Calculated properties

| compound | case | method | remark | defect correlation energy U_eff [eV] |
|---|---|---|---|---|
| O interstitial in 2:3:1 (In:Ga:Zn) amorphous In-Ga-Zn oxide | at a site where it rests at charge 0 as a peroxide ion, with O bonded to Ga at 1.95 Å, In at 2.11 Å, and O bonded to Ga at 2.09 Å, In at 2.17 Å, In at 2.27 Å | DFT (r2SCAN) | a learned potential made the glass; not checked against measurements, and a related check on crystals missed; a single hole may be bound too weakly; one site in one model; a lower form of another sort isn't counted | -0.73 |